Calculated properties

* zircon-type yttrium vanadate, ion: H, by: interstitial, directions: 3: a search for hops corrected in HSE06 (with a learned potential, which alone relaxed some or all structures) 3D migration barrier of interstitial H (HSE06) 0.62 eV
* Ni6IrSb (Fm-3m): r²SCAN bulk modulus B$_{0}$ 210 GPa